DFT results

cubic O3Y2 (space group Ia-3), complex of a Ge-on-Y substitution and a Ca-on-Y substitution, charge +1, spin 1/2, on the Y site with 6 O at a mean 2.28 Å and the Y site with 6 O at a mean 2.28 Å, about C1 symmetry, nucleus: Y with 6 O at 2.20 to 2.46 Å, 2.23 Å from the atom with the most spin; HSE06 (remark: the isotropic part lacks core polarization); ⁸⁹Y isotropic hyperfine coupling constant: 8.54 MHz; A_dip(⁸⁹Y) (A∥ = A_iso + 2A_dip): 0.15 MHz
Re (space group P63/mmc), Ge migration by the vacancy mechanism, on Re's site, paired with a vacancy of Re; PBEsol on r²SCAN geometries (remark: not checked against measurements); Em (3D): 1.79 eV; highest saddle-point energy for solute jumps, relative to the most stable solute–vacancy pair: 0.83 eV; binding energy of the solute–vacancy pair (positive values mean binding): 0.41 eV
OZn, complex of a Zn-site vacancy and a S-on-O substitution, charge +1, spin 1/2, about C1 symmetry, nucleus: S with 1 O at 1.63 Å and 2 Zn at 2.42 to 2.69 Å, part of the defect and with the most spin; r²SCAN on HSE06 geometries (remark: the isotropic part lacks core polarization); isotropic ³³S hyperfine constant: 116 MHz; anisotropic ³³S hyperfine parameter b (A∥ = a + 2b): 47.0 MHz
GaP:Se (F-43m, [Se] = 1.5×10²¹ cm⁻³, 6.25% of the P sublattice), regularly spaced neutral dopants, constrained to the pristine r2SCAN cell, no SO coupling; r2SCAN (remark: not checked against measurements; the sampled k-points may miss some valleys); EF − EC: 0.334 eV
a-In–Ga–Zn–O with cation ratio In:Ga:Zn = 5:1:6, Zn atom (bonded to 4 O; 2.73 Å from the defect) at interstitial H (charge +1; as a hydroxyl; nearest metals In at 2.6 Å, Zn at 2.7 Å, In at 2.8 Å, In at 2.8 Å and Ga at 2.9 Å); HSE06 on r²SCAN geometries (remark: such values missed their lab check; a learned potential made the glass); C_Q(⁶⁷Zn): -20.6 MHz
AsGa, complex of a S-on-As substitution and an As antisite on the Ga site, charge +1, atom: S with 3 Ga at 2.35 to 2.36 Å, part of the defect; r2SCAN; ground-state q_Bader(S): -0.88 e
bare Cu2O(111), Al atom (in C4H10AlO; bonded to O and C, and to 2 O of the surface) of reacted AlMe2(OiPr) (split into C4H10AlO (on Cu and O) and CH3 (on O)), coverage 0.81 per nm²; r²SCAN+rVV10 (remark: another termination may be more stable; the surface is metastable, as it has a lower form; includes a rearrangement of the slab; other products may be lower); bonded Al–O distance: 1.74 Å; bonded Al–C distance: 1.95 Å; shortest Al(adsorbate)–O(surface) bond length: 1.81 Å; longest adsorbate–surface Al–O bond: 1.82 Å; Δz above the uppermost heavy atom of the adsorbate-free surface: 1.3 Å
CoCl2 on Al/Co-terminated CoAl(110) in the presence of preadsorbed CH3CH(CH2)CH3 (3.3 × 10¹⁴ cm⁻²), slab cell with a surface area of 0.91 nm²; optB88-vdW//rev-vdW-DF2 (remark: the same calculation in rev-vdW-DF2 missed its lab check on clean surfaces; it may split as it lands); coverage-induced change in adsorption energy from the clean surface (positive if weaker): -0.07 eV
Sc atom migration along the coincidence-matched Rh(111)/TiN(111) heterointerface with Ti-terminated TiN, domain-matched at 16:13 surface unit cells, 13.9° twist, TiN carrying strains of -0.4% and -0.4%; RPBE (remark: the same calculation in r2SCAN missed its lab check; an idealized interface); ΔE_sub of Sc relative to the most stable Sc state there: 0.00 eV
WSe2 (monolayer), one impact of a neutral 25 eV Kr atom, incident along the normal, aimed at a point 0.1 Å from the highest W atom, on a line that passes 1.84 Å from Se at the top and 1.87 Å from Se at the top, slab at 0 K, at the moment of the greatest force on the projectile; r²SCAN+rVV10 on r²SCAN geometries (remark: not checked against measurements; one trajectory, not a mean); potential energy V (zero for the slab at rest with the projectile far away): 14.48 eV
the gas-phase protolysis Zn(C2H5)(OH) + H2O → Zn(OH)2 + C2H6; ωB97X-D3(BJ); activation entropy at 298 K and 1 bar relative to the separated reactants on the singlet surface: -150.0 J/(mol K); ZPVE term in the enthalpy barrier for the singlet channel with respect to infinitely separated reactants: -3.4 kJ/mol
β-CSi, Au-on-Si substitution, 3C polytype, charge +1, spin 1, about C1 symmetry, nucleus: C with 3 Si at 1.86 to 1.87 Å and 1 Au at 2.12 Å, with the most spin; HSE06 (remark: the ground state is unsure); ¹³C isotropic hyperfine parameter a_iso: 19.3 MHz; anisotropic ¹³C HFC A_aniso (A∥ = A_iso + 2A_aniso): 17.4 MHz; site spin magnetisation (Voronoi-cell integration): 0.391 electrons; net s-electron spin within the atom's projector augmented-wave sphere: 0.012 electrons; integrated p spin density inside the atomic PAW sphere: 0.210 electrons
Zn4SeS3 (space group P-43m), interstitial As, an ordered alloy; DD-RSH-CAM (remark: a lower state may be missing; this method missed its lab check); transition level ε(+/0) measured from the VBM: 1.85 eV; transition level ε(+/0) measured down from the CBM: 1.85 eV; transition level ε(0/-) measured from the VBM: 2.49 eV; transition level ε(0/-) measured down from the CBM: 1.22 eV
cyclo[CH2CH2CH2CH2CH](ads) on Rh(100); RPBE//rev-vdW-DF2 (remark: the same calculation in rev-vdW-DF2 missed its lab check; some starts fell apart, so it may be short-lived); formation energy referenced to gas-phase CH4 and H2: 5.04 eV
α-Al2O3 (space group R-3c), complex of a La-on-Al substitution and a C-on-Al substitution, +2 charge state, S = 1/2, symmetry close to C1; r²SCAN on HSE06 geometries; summed spin population Σρ(Al): 0.00 electrons; summed spin population Σρ(C): 0.00 electrons; summed spin population Σρ(La): 0.05 electrons; summed spin population Σρ(O): 0.95 electrons
Ru (space group P63/mmc), interstitial carbon atom paired with a substitutional sulfur atom on the ruthenium site, 96-site cell, 3.68 Å separation, no common host neighbours, C with 6 Ru neighbours; r2SCAN (remark: not checked against measurements; the interaction reaches far, so further shells and periodic images may matter); E_bind (> 0 attractive, < 0 repulsive): 0.224 eV